Simulation summary

ωB97M-V//r2SCAN+rVV10 predicts that the reaction [C4H12NSi]* + Ru(chd)(CO)3 → [C4H12NSi]Ru(chd)(CO)2* + CO (Ru(chd)(CO)3 = tricarbonyl(1,3-cyclohexadiene)ruthenium) at a full inhibitor layer of bis(dimethylamino)dimethylsilane (bound by SiMe2(NMe2)2 + H* → SiC4H12N* + C2H7N; 2.1 per nm²), less one molecule per cell, on amorphous SiO$_2$ with 4.1 OH/nm² (lateral cell area: 1.45 nm²) (remark: not checked against measurements; an unconfirmed saddle; one patch of a glass that a learned potential made; the reference layer relaxed to a lower form; the slab has a lower form) has an energy of the transition state with respect to the separated reactants of 1.12 eV and an activation energy E$_a$ referenced to the adsorbed state of 1.89 eV.

ωB97M-V//r2SCAN+rVV10 gives the reaction [C2H3O2]* + Hf(MeCp)2Me2 → Me* + [C2H3O2]Hf(MeCp)2Me (Hf(MeCp)2Me2 = dimethylbis(methylcyclopentadienyl)hafnium) at a full inhibitor layer of acetic acid (bound by AcOH + NH2* → C2H3O2* + NH3; 4.3 per nm²) on amorphous Si3N4 with 4.3 NH2 and 4.3 NH per nm² (1.16 nm² cell) (remark: not checked against measurements; an unconfirmed saddle; its edge-sharing tetrahedra may be unusually reactive; one patch of a glass that a learned potential made; the slab has a lower form) an energy of the transition state with respect to the separated reactants of 1.34 eV and an activation energy E$_a$ referenced to the adsorbed state of 2.42 eV.